Q: What does HSE06 (relaxed in HSE06) give for interstitial hydrogen in amorphous Ga2O3 (structure 6, 180 atoms per cell) (remark: a learned potential made the glass; the activation energy is too high, to judge by measurements)?
A: The long-range migration barrier from the deepest site (charge +1) is 1.66 eV.

Task: estimate the r2SCAN meta-GGA result for slip by [0001] on (10-10) in GaP (P63mc) (between atomic planes 2.22 Å apart) (remark: not checked against measurements).
Answer: unstable stacking fault energy (relaxed only along the normal) 1848 mJ/m², fraction of the slip at the energy's maximum (relaxed only along the normal) 0.27 and greatest restoring stress (relaxed only along the normal) 15.53 GPa

Task: estimate the one-shot HSE06 on r2SCAN+rVV10 orbitals and geometries result for a vacuum-separated ZrO2 (111) slab containing 5 cation layers and constructed from the monoclinic structure (space group P21/c) (1 O per face in a 49 Å² surface unit cell, each replaced with 2 Cl) (remark: not checked against measurements).
Answer: surface energy (mean of both faces, relative to the crystal and free HCl and H2O at 0 K) 0.8 J/m², energy relative to the bulk monoclinic (P21/c) phase and free HCl and H2O at 0 K 245.0 meV per cation, energy change from the bare film (per O replaced by 2 Cl, taking up HCl and giving off H2O, negative if favorable) -1.382 eV and change in ionisation energy from the bare film (from the bulk band edge, mean of both faces) 1.19 eV

Task: estimate the HISS result for low-density amorphous InGaZnO4 (4.75 g/cm³) with one O atom replaced by Cl (fourfold-coordinated O site, originally 1.88 Å from Ga, 2.01 Å from Zn, 2.26 and 2.45 Å from two In, Fermi level at the bottom of the conduction band, ½Cl2 and ½O2 as references) (remark: a learned potential made the glass; not checked against measurements; one site in one model).
Answer: formation energy (charge +1) 2.26 eV and formation energy (charge -1) 1.73 eV